{"compound": "H_i in low-density a-InGaZnO4 (ρ = 5.53 g/cm³)", "system": "sample #5, 168 atoms", "method": "DD-PBE0 + transition-state theory with r²SCAN prefactors", "remark": "a learned potential made the glass; the activation energy is too high, to judge by measurements", "log10 of the defect's diffusivity in cm²/s (at 100 °C, Fermi level at the conduction band minimum, with trapping at charge -1)": -22.7, "log10 of the defect's diffusivity in cm²/s (at 200 °C, Fermi level at the conduction band minimum, with trapping at charge -1)": -18.2, "log10 of the defect's diffusivity in cm²/s (at 300 °C, Fermi level at the conduction band minimum, with trapping at charge -1)": -15.3, "log10 of the defect's diffusivity in cm²/s (at 400 °C, Fermi level at the conduction band minimum, with trapping at charge -1)": -13.3}